Simulation summary

We ran PET-OMAD-S+D3(BJ) (machine-learned potential) on 2H-WSe2 [P63/mmc] (-1.2% biaxial strain in the (0001) plane) and found that its strain energy is 4.497 meV per atom and its direction-averaged in-plane stress σ_ip (positive for tension) is -3.238 GPa.
We ran DFT (PBE) on InGaAlSb3 [Imm2] (biaxially strained by +2% in the (100) plane) and found that its strain energy is 6.529 meV per atom and its direction-averaged in-plane stress σ_ip (positive for tension) is 1.676 GPa.
When NbO [Pm-3m] (biaxially strained by -1% in the (001) plane) is calculated with MACE-MPA-0 (machine-learned potential), the strain energy is 4.211 meV per atom and the direction-averaged in-plane stress σ_ip (positive for tension) is -5.442 GPa.
When K2PdCl4 [P4/mmm] (+3.6% biaxial strain in the (100) plane, other dimensions held) is calculated with r2SCAN meta-GGA, the strain energy is 6.549 meV per atom and the direction-averaged in-plane stress σ_ip (positive for tension) is 1.099 GPa.
When a two-dimensional (2D) nanosheet of ordered W0.5Mo0.5S2 (uniaxial strain of +2% in the sheet plane, transverse to the shortest primitive vector) is calculated with vdW-DF, the strain energy is 4.384 meV per atom and the σ_2D (uniaxial, tensile positive) is 2.272 N/m.
We ran DFT-LDA on Y3C2Br [P-3m1] (-1.5% biaxial strain in the (0001) plane) and found that its strain energy is 6.185 meV per atom and its direction-averaged in-plane stress σ_ip (positive for tension) is -3.572 GPa.
We ran EAM (force field) on FePd3Cu3Al [P-4m2] (biaxially strained by +0.8% in the (001) plane) and found that its strain energy is 0.437 meV per atom and its direction-averaged in-plane stress σ_ip (positive for tension) is 0.620 GPa.
When AgAlO2 [P63/mmc] (biaxially strained by +1.5% in the (0001) plane) is calculated with DFT (PBEsol), the strain energy is 5.030 meV per atom and the direction-averaged in-plane stress σ_ip (positive for tension) is 5.106 GPa.
We ran rigid-ion Morse (force field) on SrFe2ZrO6 [Imm2] (biaxially strained by +1% in the (001) plane) and found that its strain energy is 1.814 meV per atom and its direction-averaged in-plane stress σ_ip (positive for tension) is 2.486 GPa.
When Hf4SSe6Te [Pm] (biaxially strained by +2.4% in the (001) plane) is calculated with PET-MAD-S 1.6+D3(BJ) (machine-learned potential), the strain energy is 11.27 meV per atom and the direction-averaged in-plane stress σ_ip (positive for tension) is 2.802 GPa.
We ran PET-OMAD-S (machine-learned potential) on ordered Ta0.5Nb0.5N [P-6m2] (under biaxial strain of +2% in the (0001) plane, other dimensions fixed) and found that its strain energy is 17.73 meV per atom and its direction-averaged in-plane stress σ_ip (positive for tension) is 13.00 GPa.
When Cd2AsBr [P3m1] (biaxially strained by +0.5% in the (0001) plane) is calculated with DFT (PBEsol), the strain energy is 0.315 meV per atom and the direction-averaged in-plane stress σ_ip (positive for tension) is 0.444 GPa.
We ran PET-OMat-S (machine-learned potential) on Mn2CuAuIn8 [P422] (+1% uniaxial strain along [110]) and found that its strain energy is 0.427 meV per atom and its longitudinal stress in uniaxial tension (+) or compression (−) is 0.683 GPa.
When MnGeO3 ilmenite (under biaxial strain of +2.4% in the (0001) plane, other dimensions fixed) is calculated with rigid-ion Morse (force field), the strain energy is 17.12 meV per atom and the direction-averaged in-plane stress σ_ip (positive for tension) is 10.32 GPa.
When SiO2 [P6222] (-0.8% biaxial strain in the (11-20) plane) is calculated with MACE-MPA-0 (machine-learned potential), the strain energy is 1.200 meV per atom and the direction-averaged in-plane stress σ_ip (positive for tension) is -1.714 GPa.
When ScNbC2 [R-3m] (under biaxial strain of +1% in the (0001) plane, other dimensions fixed) is calculated with SevenNet-0 (machine-learned potential), the strain energy is 3.922 meV per atom and the direction-averaged in-plane stress σ_ip (positive for tension) is 5.023 GPa.
When a sheet of MoO3 (+1.2% biaxial strain in its plane) is calculated with SevenNet-0 (machine-learned potential), the strain energy is 2.098 meV per atom and the average in-plane stress σ_2D (+ tensile, − compressive) is 1.460 N/m.
We ran GFN1-xTB (tight binding) on ordered Ge0.6Si0.4 [R-3m] (under biaxial strain of +2.4% in the (0001) plane, other dimensions fixed) and found that its strain energy is 13.81 meV per atom and its direction-averaged in-plane stress σ_ip (positive for tension) is 3.655 GPa.
We ran rigid-ion Morse (force field) on Ti3SiO8 [Cmmm] (+1.2% shear strain between [010] and [100]) and found that its strain energy is 0.491 meV per atom and its shearing stress is 1.332 GPa.
When Ga7P4As2Sb [R3m] (+1.5% [0001] uniaxial strain) is calculated with PET-OMAD-S+D3(BJ) (machine-learned potential), the strain energy is 1.972 meV per atom and the longitudinal stress in uniaxial tension (+) or compression (−) is 1.948 GPa.
We ran DFT (PBE) on Ce2SnSiO8 [I-4m2] (under biaxial strain of +2% in the (110) plane, other dimensions fixed) and found that its strain energy is 11.10 meV per atom and its direction-averaged in-plane stress σ_ip (positive for tension) is 5.954 GPa.
When ferroelectric LiTaO3 [R3c] (+0.8% uniaxial strain along [0001]) is calculated with r²SCAN+SOC, the strain energy is 0.499 meV per atom and the longitudinal stress in uniaxial tension (+) or compression (−) is 1.894 GPa.
We ran DFT (PBEsol) on ordered ZnS0.5Se0.5 [P3m1] (biaxially strained by +3% in the (0001) plane) and found that its strain energy is 15.02 meV per atom and its direction-averaged in-plane stress σ_ip (positive for tension) is 3.863 GPa.
When TiO2 [Fd-3m] (under biaxial strain of +2.25% in the (001) plane, other dimensions fixed) is calculated with DFT (PBE), the strain energy is 14.20 meV per atom and the direction-averaged in-plane stress σ_ip (positive for tension) is 3.917 GPa.